Simulation summary

[r²SCAN] TbSH [P4/nmm]: density of states within about 0.2 eV of the Fermi level = 1.798 states/eV per atom, spin polarisation near the Fermi level = -99.83 %, largest spin moment on one atom = 5.915 μB
[PET-MAD-S 1.6 (machine-learned potential)] monoclinic NbPt2Ta [C2/m], +1.6% biaxial strain in the (001) plane: volume = 16.6 Å³/atom